Calculated properties

amorphous InGaZnO4, mean spectrum of 8 random O atoms, defect-free, quenched sample 4, 1 eV broadening, energy scale calibrated to ZnO's measured peak; r2SCAN with half a core hole (remark: not checked against measurements; a learned potential made the glass); O K-edge XANES peak height (absolute cross section, peak 1 of 2): 0.93 Mb; absolute height of the 2nd of 2 peaks in the oxygen K-edge absorption spectrum: 0.99 Mb